Computed values

PdMg2Ba2 (C2/c); r2SCAN; width of the photon-energy range with hyperbolic dispersion 0.00 eV; mean interband ε″ (800–2500 nm) 33
Mg4InGa15 (P4/mmm); r2SCAN; width of the photon-energy range with hyperbolic dispersion 0.00 eV; mean interband ε″ (800–2500 nm) 107
Ga7AuLa2 (P-4m2); r2SCAN; width of the photon-energy range with hyperbolic dispersion 0.00 eV; mean interband ε″ (800–2500 nm) 53
Sr3Ni3Zn (Cmcm); r2SCAN; width of the photon-energy range with hyperbolic dispersion 0.00 eV; mean interband ε″ (800–2500 nm) 30
In2Ni2Y (P4/nmm); r2SCAN; width of the photon-energy range with hyperbolic dispersion 0.00 eV; mean interband ε″ (800–2500 nm) 28
Y2Zn6In (P-3m1); r2SCAN; width of the photon-energy range with hyperbolic dispersion 0.00 eV; mean interband ε″ (800–2500 nm) 47
Pd2CaBa (Amm2); r2SCAN; width of the photon-energy range with hyperbolic dispersion 0.00 eV; mean interband ε″ (800–2500 nm) 29
InZn3Ca (Cmme); r2SCAN; width of the photon-energy range with hyperbolic dispersion 0.00 eV; mean interband ε″ (800–2500 nm) 28
Ca2Cu4InSn3 (P-4m2); r2SCAN; width of the photon-energy range with hyperbolic dispersion 0.00 eV; mean interband ε″ (800–2500 nm) 23
MgPt2Sn2 (Pmmn); r2SCAN; width of the photon-energy range with hyperbolic dispersion 0.00 eV; mean interband ε″ (800–2500 nm) 29
Al6RhSr (P4/mmm); r2SCAN; width of the photon-energy range with hyperbolic dispersion 0.00 eV; mean interband ε″ (800–2500 nm) 33
In3Pd4La (R-3m); r2SCAN; width of the photon-energy range with hyperbolic dispersion 0.00 eV; mean interband ε″ (800–2500 nm) 33
YbNi2Ge2 (I4/mmm); r2SCAN; width of the photon-energy range with hyperbolic dispersion 0.00 eV; mean interband ε″ (800–2500 nm) 33
Ni2CoLa (R3m); r2SCAN; width of the photon-energy range with hyperbolic dispersion 0.00 eV; mean interband ε″ (800–2500 nm) 43
La6As3P2S (C2/m); r2SCAN+rVV10; width of the photon-energy range with hyperbolic dispersion 0.00 eV; mean interband ε″ (800–2500 nm) 1.1
Sr7Pd2Ag2 (Imm2); r2SCAN; width of the photon-energy range with hyperbolic dispersion 0.00 eV; mean interband ε″ (800–2500 nm) 31
L10 RhTi; r2SCAN; width of the photon-energy range with hyperbolic dispersion 0.00 eV; mean interband ε″ (800–2500 nm) 32
Pt6Pd6La (Immm); r2SCAN; width of the photon-energy range with hyperbolic dispersion 0.00 eV; mean interband ε″ (800–2500 nm) 59
AgCa2Ge (P4/mmm); r2SCAN; width of the photon-energy range with hyperbolic dispersion 0.18 eV; mean interband ε″ (800–2500 nm) 31
Ga2Cu2La (P4/nmm); r2SCAN; width of the photon-energy range with hyperbolic dispersion 0.00 eV; mean interband ε″ (800–2500 nm) 34
Sn5In7 (Pmm2); r2SCAN; width of the photon-energy range with hyperbolic dispersion 0.00 eV; mean interband ε″ (800–2500 nm) 74
SnNi6Hf (P4/mmm); r2SCAN; width of the photon-energy range with hyperbolic dispersion 0.00 eV; mean interband ε″ (800–2500 nm) 47
CuAu2Al2 (Pmmn); r2SCAN; width of the photon-energy range with hyperbolic dispersion 0.00 eV; mean interband ε″ (800–2500 nm) 27
PdMg2Sc3 (Cmmm); r2SCAN; width of the photon-energy range with hyperbolic dispersion 0.00 eV; mean interband ε″ (800–2500 nm) 35
ZnPd2Sc2 (Immm); r2SCAN; width of the photon-energy range with hyperbolic dispersion 0.00 eV; mean interband ε″ (800–2500 nm) 35
In2Zn (I4/mcm); r2SCAN; width of the photon-energy range with hyperbolic dispersion 0.00 eV; mean interband ε″ (800–2500 nm) 82
PtIr2Ca2 (Immm); r2SCAN; width of the photon-energy range with hyperbolic dispersion 0.79 eV; mean interband ε″ (800–2500 nm) 14
Ca2MgAu3Al4 (P-4m2); r2SCAN; width of the photon-energy range with hyperbolic dispersion 0.00 eV; mean interband ε″ (800–2500 nm) 27
In6Zn7 (R-3m); r2SCAN; width of the photon-energy range with hyperbolic dispersion 0.00 eV; mean interband ε″ (800–2500 nm) 86
Zn5Ca (Pnma); r2SCAN; width of the photon-energy range with hyperbolic dispersion 0.00 eV; mean interband ε″ (800–2500 nm) 42
SrCu2Ge2 (P4/nmm); r2SCAN; width of the photon-energy range with hyperbolic dispersion 0.00 eV; mean interband ε″ (800–2500 nm) 25
SrRhCu2Ga4 (R-3m); r2SCAN; width of the photon-energy range with hyperbolic dispersion 0.55 eV; mean interband ε″ (800–2500 nm) 24